First-principles data

V2TiO4 (Pnma) by r2SCAN+U -> energy of formation -2.62 eV/atom
Mo2TcC (R-3m) by DFT (r2SCAN) -> shear modulus 122 GPa, Young's modulus 322 GPa
SnBeO3 (Cmcm) by DFT (r2SCAN) -> net moment 0.00 μB/atom
Nb8Ca7O24 (Pm), wavelength: 633, thickness: 10 by r2SCAN, for the best-conducting or the mean polarisation -> energy of the lowest plasmon for the best-conducting or the mean polarisation 1.94 eV